| Formula | Space group | Functional | DD-r2SCANH minimum direct gap minus fundamental gap [eV] |
|---|---|---|---|
| Zn(OH)2·H2O | No. 159 | DD-r2SCANH with spin-orbit coupling | 0.00 |
| LiCuH2 | R-3m | DD-r2SCANH with spin-orbit coupling | 0.13 |
| Al2GeO5 | No. 44 | DD-r2SCANH with spin-orbit coupling | 0.00 |
| KVMoO6 | No. 9 | DD-r2SCANH with spin-orbit coupling | 0.05 |
| Rb2CdSiTe4 | No. 5 | DD-r2SCANH with spin-orbit coupling | 0.37 |
| LaYO2Te | No. 107 | DD-r2SCANH with spin-orbit coupling | 0.56 |
| In2Al3Sb5 | C2 | DD-r2SCANH with spin-orbit coupling | 0.03 |
| SrIn2P2 | No. 194 | DD-r2SCANH with spin-orbit coupling | 0.00 |
| PbBrF | No. 62 | DD-r2SCANH with spin-orbit coupling | 0.18 |
| MgS | No. 194 | DD-r2SCANH | 0.00 |
| BP | No. 186 | DD-r2SCANH | 1.75 |
| CdIn2SiN4 | No. 31 | DD-r2SCANH with spin-orbit coupling | 0.29 |
| spinel MgRh2O4 | - | DD-r2SCANH with spin-orbit coupling | 0.00 |
| AlB4P4N | No. 160 | DD-r2SCANH | 0.93 |
| HfSnO4 | No. 13 | DD-r2SCANH with spin-orbit coupling | 0.04 |
| BiVO4 | Pnc2 | DD-r2SCANH with spin-orbit coupling | 0.16 |